LC-ωPBE-D3(BJ)/SMD//B3LYP-D4 predicts that the aqueous cleavage of the Ta-O bond of TaO(OH)2-OTaO(OH)2 (a cluster model of Ta2O5) by H2O2 (keeping its O-O bond) (3 further explicit waters, etchant at 1 mol/L, a path on which the metal first binds the new group) (remark: this method missed its lab check; includes the metal's uptake of water; the metal may hold too few waters; forms with a further bridge, which can be much lower, were left out) has a TS4 free energy referenced to the infinitely separated reactants (Ta–O bond rupture and H transfer, 25 °C) of -50.7 kJ/mol and a Gibbs free energy of the product complex relative to the separated reactants at 25 °C of -66.0 kJ/mol.
r2SCAN-D4/SMD//B3LYP-D4 gives Zr-O cleavage by aqueous HO2⁻ (O-O bond preserved) in a Zr(OH)3-OZr(OH)3 cluster representing ZrO2 (with 3 extra explicit water molecules and 1 M etchant, route where the new group first attaches to the metal) (remark: this method missed its lab check; includes the metal's uptake of water; the metal may hold too few waters; forms with a further bridge, which can be much lower, were left out) a G(TS4) − G(separated reactants) for Zr-O cleavage at 25 °C of -103.0 kJ/mol and a Gibbs free energy of the product complex relative to the separated reactants at 25 °C of -114.2 kJ/mol.
ωB97M-V/SMD//B3LYP-D4 gives the aqueous oxidation of the Ge-Sn bond of GeF3-SnH3 (a cluster model of GeSn) by H2O2 (3 further explicit waters, etchant at 1 mol/L, multistep oxidation) (remark: this method missed its lab check) a Gibbs energy of the fourth transition state relative to the separated reactants (Ge-O forms and O-O breaks, 25 °C) of 95.6 kJ/mol.
LC-ωPBE-D3(BJ)/SMD//B3LYP-D4 gives aqueous Si-Ge scission with HF2⁻ as the etching species (SiH2(GeH3)-GeH3 cluster for SiGe) (6 additional explicit water molecules, 1 M etchant, associative mechanism) (remark: this method missed its lab check; in ωB97M-V/SMD it lies below a neighboring minimum, so is no barrier from that side) a ΔG(isolated reactants → H-transfer TS4) at 25 °C of 82.2 kJ/mol.
ωB97M-V/SMD//B3LYP-D4 gives the aqueous cleavage of the Si-As bond of SiH2(OH)-AsH2 (a cluster model of arsenic-doped silicon) by HF with H3O⁺ (3 extra explicit H2O, [preassociated etchant] = 1 M, associative mechanism) (remark: this method missed its lab check) a G(TS4) − G(separated reactants) for Si-As cleavage at 25 °C of 30.0 kJ/mol and a Gibbs free energy of the product complex relative to the separated reactants at 25 °C of -65.7 kJ/mol.
ωB97M-V/SMD//B3LYP-D4 gives Si–Si bond cleavage in the silicon cluster model SiF3-SiF3 by HF2⁻ in aqueous solution (3 additional explicit water molecules, 1 M etchant, associative mechanism) (remark: this method missed its lab check; in ωB97M-V/SMD it lies below a neighboring minimum, so is no barrier from that side) a fourth transition-state free energy with respect to infinitely separated reactants (2 hydrogen transfers, 25 °C) of -63.4 kJ/mol.
r2SCAN-D4/SMD//B3LYP-D4 gives the aqueous cleavage of the Ti-N bond of Ti(OOH)(OH)2-NHTi(OH)3 (a cluster model of titanium nitride in peroxide) by H2O2 (keeping its O-O bond) (with 3 extra explicit water molecules and 1 M etchant, route where the new group first attaches to the metal) (remark: this method missed its lab check; the vibrations don't confirm a saddle; includes the metal's uptake of water; the metal may hold too few waters; forms with a further bridge, which can be much lower, were left out) a G(TS4) − G(separated reactants) for Ti-N cleavage at 25 °C of -24.4 kJ/mol.
LC-ωPBE-D3(BJ)/SMD//B3LYP-D4 predicts that the aqueous-phase reaction of H2O2 with the germanium silicate model cluster GeF3–OSi(OH)3 that breaks the Ge–O bond but preserves the O–O bond (3 additional explicit water molecules, 1 M etchant, associative mechanism) (remark: this method missed its lab check) has a G(TS4) − G(separated reactants) for Ge-O cleavage at 25 °C of 10.6 kJ/mol and a Gibbs free energy of the product complex relative to the separated reactants at 25 °C of 2.0 kJ/mol.
PBE0-D3(BJ)/SMD//B3LYP-D4 predicts that the SiF3-OAl(OH)3⁻ Si-O bond cleaved by H3PO4 in water (cluster model of Al silicate) (3 additional explicit water molecules, 1 M etchant, associative mechanism) (remark: this method missed its lab check; includes the metal's uptake of water; the metal may hold too few waters; forms with a further bridge, which can be much lower, were left out) has a ΔG(isolated reactants → H-transfer TS4) at 25 °C of -0.9 kJ/mol, a free energy of the adduct INT4 relative to the isolated reactants at 25 °C of -1.8 kJ/mol, a ΔG(TS5, Si-O breaking) at 25 °C relative to separated reactants of 28.6 kJ/mol and a Gibbs free energy of the product complex relative to the separated reactants at 25 °C of -7.9 kJ/mol.
ωB97M-V/SMD//B3LYP-D4 gives the oxidative attack of Br2 on the Cd–S bond of the Cd(OH)(H2O)2–SH cluster model of CdS in water (3 additional explicit water molecules, 1 M etchant, stepwise oxidation) (remark: this method missed its lab check; includes the metal's uptake of water; the metal may hold too few waters) a Gibbs energy of the fourth transition state relative to the separated reactants (Cd-O forms and Cd-S breaks, 25 °C) of -134.1 kJ/mol and a Gibbs free energy of the product complex relative to the separated reactants at 25 °C of -159.3 kJ/mol.
PBE0-D3(BJ)/SMD//B3LYP-D4 predicts that the aqueous cleavage of the Ta-O bond of TaO(OH)2-OTaO(OH)2 (a cluster model of Ta2O5) by HO2⁻ (keeping its O-O bond) (3 further explicit waters, etchant at 1 mol/L, a path on which the metal first binds the new group) (remark: this method missed its lab check; includes the metal's uptake of water; the metal may hold too few waters; forms with a further bridge, which can be much lower, were left out) has a fourth transition-state free energy with respect to infinitely separated reactants (2 hydrogen transfers, 25 °C) of -92.1 kJ/mol, a free energy of the fourth intermediate referenced to the isolated reactants, bond still whole with a new group other than water on the metal, T = 25 °C of -129.5 kJ/mol and a Gibbs free energy of the product complex relative to the separated reactants at 25 °C of -110.6 kJ/mol.
ωB97M-V/C-PCM//B3LYP-D4 predicts that Ti–O bond rupture upon HF2⁻ attack on the Ti-silicate model compound TiF3-OSi(OH)3 in aqueous media (with 3 extra explicit water molecules and 1 M etchant, route where the new group first attaches to the metal) (remark: this method missed its lab check; includes the metal's uptake of water; the metal may hold too few waters; forms with a further bridge, which can be much lower, were left out) has a G(TS4) − G(separated reactants) for Ti-O cleavage at 25 °C of -64.7 kJ/mol and a Gibbs free energy of the product complex relative to the separated reactants at 25 °C of -104.4 kJ/mol.
r2SCAN-D4/SMD//B3LYP-D4 gives the aqueous cleavage of the Si-N bond of Si(NH2)2-NH in the ring Si(NH2)2NH(SiH2NH)3 (a cluster model of silicon nitride) by water (3 further explicit waters, in pure water, associative path) (remark: this method missed its lab check) a G(TS4) − G(separated reactants) for Si-N cleavage at 25 °C of 21.8 kJ/mol and a Gibbs free energy of the product complex relative to the separated reactants at 25 °C of -46.6 kJ/mol.
ωB97M-V/SMD//B3LYP-D4 predicts that the Ge-Ge bond-breaking attack of HF2⁻(aq) on the Ge(OH)F2-GeH3 cluster model of germanium (3 additional explicit water molecules, 1 M etchant, associative mechanism) (remark: this method missed its lab check) has a fourth transition-state free energy with respect to infinitely separated reactants (2 hydrogen transfers, 25 °C) of 121.6 kJ/mol and a Gibbs free energy of the product complex relative to the separated reactants at 25 °C of -7.2 kJ/mol.
LC-ωPBE-D3(BJ)/SMD//B3LYP-D4 gives the aqueous cleavage of the Si-O bond of Si(C6H5)(OH)2-OSiH3 (a cluster model of a low-k film or a silane's monolayer) by HF with H3O⁺ (3 further explicit waters, etchant at 1 mol/L, its parts already together, associative path) (remark: this method missed its lab check; in ωB97M-V/SMD it lies below a neighboring minimum, so is no barrier from that side) a G(TS4) − G(separated reactants) for Si-O cleavage at 25 °C of 42.8 kJ/mol.
LC-ωPBE-D3(BJ)/SMD//B3LYP-D4 predicts that aqueous Si-O scission with HF2⁻ as the etching species (Si(OSiH3)F2-OSiH3 cluster for SiO2) (6 additional explicit water molecules, 1 M etchant, associative mechanism) (remark: this method missed its lab check) has a G(TS4) − G(separated reactants) for Si-O cleavage at 25 °C of 20.4 kJ/mol and a Gibbs free energy of the product complex relative to the separated reactants at 25 °C of 3.4 kJ/mol.